Simulation summary

formula; symmetry; system; theory; remark; result
ZrScPd16; C2/m; -; PBEsol; -; V/N 15.0 Å3/atom
Ga6N3P2As; #6; cadmium atom occupying a gallium lattice site (Cd_Ga) (site 4 of 6), 1 in 12; HSE06; -; electronic density of states near the Fermi level (within about 0.4 eV) 0.063 states/eV per atom
Mg3Sn5O8; #99; -; rVV10; -; E_f -1.80 eV per atom
NbIn; I4/mmm; Pb substituting for In, 1 in 12; r²SCAN+SOC; doubtful: the cells may differ in a second way, such as a distortion that only some of them made, so their differences needn't come from the stated change; electronic density of states near the Fermi level (within about 0.4 eV) 0.552 states/eV per atom
HfZrAg; #123; -; vdW-DF-cx; -; electronic density of states near the Fermi level (within about 0.2 eV) 0.524 states/eV per atom
Ca2MgSe3; #71; -; PBEsol+D3(BJ); -; theoretical minimum direct band gap 2.335 eV
FeCoPd2AsP; #24; -; HSE06; -; theoretical band gap 0.00 eV
Ba2PdCuAl6; #166; -; PBEsol; -; electronic density of states near the Fermi level (within about 0.4 eV) 0.319 states/eV per atom